When the reaction OH(surface) + HBr(g) → Br(surface) + H2O(g) on hydroxylated bixbyite Y2O3(111) (3.1 bridging OH nm⁻²) after exchange of 3.1 OH nm⁻² for Br (periodic surface cell, 1.94 nm² in area) is calculated with HSE06//r2SCAN+rVV10 (remark: not checked against measurements), the mean ΔE_rxn from zero up to this coverage is -0.75 eV and the incremental reaction energy, averaged from 2.1 per nm² up to this coverage is -0.23 eV.
When the reaction OH(surface) + HBr(g) → Br(surface) + H2O(g) on hydroxylated m-HfO2 (001) surface, bridging OH density 7.6 nm⁻², following replacement of 3.8 OH nm⁻² by Br (periodic surface cell, 1.05 nm² in area) is calculated with RPBE//r2SCAN+rVV10 (remark: not checked against measurements), the incremental reaction energy, averaged from 1.9 per nm² up to this coverage is 0.14 eV.
When the reaction H2O(g) → O(surface) + H2(g) on O adsorbed on clean InP(110), coverage 12.2 nm⁻² (periodic surface cell, 1.47 nm² in area) is calculated with r2SCAN+rVV10 (remark: this method missed its lab check on metals; a rebuilt layer, which a real surface needn't reach), the mean ΔE_rxn from zero up to this coverage is -0.65 eV.
We ran rev-vdW-DF2//r2SCAN+rVV10 on the reaction H2S(g) → S(surface) + H2(g) on S-covered Ru(10-10) at a coverage of 17.4 S atoms/nm², starting from the clean surface (periodic surface cell, 0.92 nm² in area) (remark: r2SCAN+rVV10 missed its lab check; a rebuilt layer, which a real surface needn't reach; r2SCAN+rVV10's magnetism here may be an artefact) and found that its mean ΔE_rxn from zero up to this coverage is -1.22 eV.
When the reaction HF(g) → F(surface) + 1/2 H2(g) on initially bare Si(111), with adatoms and rest atoms (2×2), after adsorbing 7.8 F per nm² (1.53 nm² cell) is calculated with rev-vdW-DF2//r2SCAN+rVV10 (remark: r2SCAN+rVV10 missed its lab check on metals; a rebuilt layer, which a real surface needn't reach), the mean ΔE_rxn from zero up to this coverage is -1.76 eV.
We ran rev-vdW-DF2//r2SCAN+rVV10 on the reaction N(g) → N(surface) on N-covered Nb(110) at a coverage of 1.1 N atoms/nm², starting from the clean surface (periodic surface cell, 0.92 nm² in area) (remark: r2SCAN+rVV10 missed its lab check) and found that its mean ΔE_rxn from zero up to this coverage is -8.03 eV.
We ran (RPA+rSE)@PBEsol//r2SCAN+rVV10 on the reaction HF(g) → HF(surface, split or whole) on AlN(0001):F (3 F per 4 top Al) + 2.0 HF nm⁻² (periodic surface cell, 1.00 nm² in area) (remark: not checked against measurements; a rebuilt layer, which a real surface needn't reach; the polar slab has an unscreened field) and found that its mean ΔE_rxn from zero up to this coverage is -2.06 eV.
When the reaction O(surface) + 2 HF(g) → 2 F(surface) + H2O(g) on rearranged form of fluorinated monoclinic ZrO2(-111), with F, after replacing 4.5 O per nm² by 2 F each (1.33 nm² cell) is calculated with RPBE//r2SCAN+rVV10 (remark: not checked against measurements; a rebuilt layer, which a real surface needn't reach), the incremental reaction energy, averaged from 3.0 per nm² up to this coverage is -0.86 eV.
We ran r2SCAN+rVV10 on the reaction HCl(g) → HCl(surface, split or whole) on Ge(100)-(2×1), with one H on each dimer atom, after adsorbing 0.8 HCl per nm² (1.28 nm² cell) (remark: this method missed its lab check on metals; a rebuilt layer, which a real surface needn't reach) and found that its mean ΔE_rxn from zero up to this coverage is -0.69 eV.
We ran RPBE//r2SCAN+rVV10 on the reaction 1/2 Br2(g) → Br(surface) on initially bare GaAs(110), after adsorbing 4.4 Br per nm² (1.35 nm² cell) (remark: r2SCAN+rVV10 missed its lab check on metals; a rebuilt layer, which a real surface needn't reach) and found that its mean ΔE_rxn from zero up to this coverage is -1.14 eV and its incremental reaction energy, averaged from 3.0 per nm² up to this coverage is -0.98 eV.
When the reaction HF(g) → HF(surface, split or whole) on α-quartz SiO2(10-10) with 7.6 vicinal silanols per nm², after adsorbing 3.1 HF per nm² (periodic surface cell, 1.31 nm² in area) is calculated with (RPA+rSE)@PBEsol//r2SCAN+rVV10 (remark: not checked against measurements), the mean ΔE_rxn from zero up to this coverage is -0.82 eV.
We ran HSE06//r2SCAN+rVV10 on the reaction H(g) → H(surface) on clean Si0.5Ge0.5(100)-p(2×2) with asymmetric dimers after uptake of 6.5 H/nm² (periodic surface cell, 1.23 nm² in area) (remark: r2SCAN+rVV10 missed its lab check on metals; one random arrangement of the alloy) and found that its mean ΔE_rxn from zero up to this coverage is -3.12 eV.
When the reaction N(surface) + 3 HF(g) → 3 F(surface) + NH3(g) on initially bare ZrN(100), after replacing 9.5 N per nm² by 3 F each (periodic surface cell, 0.84 nm² in area) is calculated with rev-vdW-DF2//r2SCAN+rVV10 (remark: not checked against measurements; a rebuilt layer, which a real surface needn't reach; its electronic state is in doubt), the mean ΔE_rxn from zero up to this coverage is -3.48 eV and the incremental reaction energy, averaged from 7.2 per nm² up to this coverage is -3.37 eV.
When the reaction NH2(surface) + 1/2 F2(g) → F(surface) + 1/2 N2(g) + H2(g) on β-Si3N4(10-10) with 4.5 NH2 and 4.5 NH per nm², after replacing 3.0 NH2 per nm² by F (periodic surface cell, 1.32 nm² in area) is calculated with RPBE//r2SCAN+rVV10 (remark: not checked against measurements), the mean ΔE_rxn from zero up to this coverage is -3.04 eV.
When the reaction O(surface) + 2 HBr(g) → 2 Br(surface) + H2O(g) on initially bare tetragonal SrTiO3(001), SrO-ended, after replacing 2.5 O per nm² by 2 Br each (1.21 nm² cell) is calculated with RPBE//r2SCAN+rVV10 (remark: not checked against measurements; a rebuilt layer, which a real surface needn't reach), the mean ΔE_rxn from zero up to this coverage is -2.87 eV and the incremental reaction energy, averaged from 0.8 per nm² up to this coverage is -2.52 eV.
We ran rev-vdW-DF2//r2SCAN+rVV10 on the reaction 1/2 H2(g) → H(surface) on initially bare 4H-SiC(11-20), after adsorbing 14.9 H per nm² (1.07 nm² cell) (remark: r2SCAN+rVV10 missed its lab check on metals) and found that its mean ΔE_rxn from zero up to this coverage is -1.21 eV and its incremental reaction energy, averaged from 11.2 per nm² up to this coverage is -1.22 eV.